DFT results

DFT-r2SCAN predicts that a Zn atom (bonded to 5 O; 3.37 Å from the defect) at an O vacancy holding one H (charge +1; as H on metal; the missing O was bonded to 1 In, 1 Ga and 2 Zn; nearest metals Zn at 1.8 Å, Zn at 1.9 Å, In at 2.2 Å, Ga at 2.3 Å and Zn at 3.4 Å) in amorphous In-Ga-Zn-O (In:Ga:Zn = 2:1:3) (remark: such values missed their lab check; a learned potential made the glass) has a nuclear quadrupole coupling constant C_Q of ⁶⁷Zn of -20.2 MHz and an electric-field-gradient (EFG) asymmetry η of 0.88.

LAK on r2SCAN geometries gives a Zn atom (bonded to 4 O at 1.92 to 2.20 Å) in a-Ga-Zn-O (cation ratio Ga:Zn = 5:1) (non-defective cell, melt-quench realization 4) (remark: such values missed their lab check; a learned potential made the glass) a nuclear quadrupole coupling constant C_Q of ⁶⁷Zn of 46.2 MHz.

HSE06 on r2SCAN geometries predicts that a Zn atom (bonded to 4 O; 3.05 Å from the defect) at an O vacancy (charge +2; the missing O was bonded to 1 Ga and 3 Zn; nearest metals Zn at 1.7 Å, Zn at 2.4 Å, Ga at 2.4 Å, Zn at 3.0 Å and Ga at 3.3 Å) in amorphous In-Ga-Zn-O (In:Ga:Zn = 1:1:2) (remark: such values missed their lab check; a learned potential made the glass; includes a lasting rearrangement of the glass) has a nuclear quadrupole coupling constant C_Q of ⁶⁷Zn of 28.5 MHz.

LAK on r2SCAN geometries gives a Zn atom (with a share of the trapped electrons; neighbours O at 1.97, 1.98 and 2.16 Å; nearest metal Zn at 2.48 Å; 1.66 Å from the defect) at an O vacancy holding one H (charge -1; as H on metal; the missing O was bonded to 4 Zn; nearest metals Zn at 1.6 Å, Zn at 1.7 Å, Zn at 1.7 Å, Zn at 2.2 Å and Zn at 3.5 Å) in a-Ga-Zn-O (cation ratio Ga:Zn = 1:5) (remark: such values missed their lab check; a learned potential made the glass; metals trap two of the electrons, and in HSE06 such forms are almost never as stable as charge +1) a nuclear quadrupole coupling constant C_Q of ⁶⁷Zn of 20.4 MHz and an electric-field-gradient (EFG) asymmetry η of 0.83.